Calculated properties

compound & symmetry & functional & result \\
\hline
GdC$_{2}$ & C2/c & PET-OMat-S (machine-learned potential) & bulk modulus 88 GPa \\
ilmenite-type ZnGeO$_{3}$ & R-3 & HSE06 & calculated band gap 4.42 eV \\
TaSb & P2$_{1}$3 & PBEsol & density 12.91 g/cm³; mean distance to the nearest neighbour 2.750 Å; lattice constant a 5.381 Å; mean distance from the Ta site to its 13 nearest neighbours 3.078 Å \\
Ca$_{2}$PbBr$_{6}$ & P-31m & vdW-DF3-opt2 & elastic constant C33 19.08 GPa; elastic constant C44 5.89 GPa; Poisson's ratio (Hill average) 0.282 \\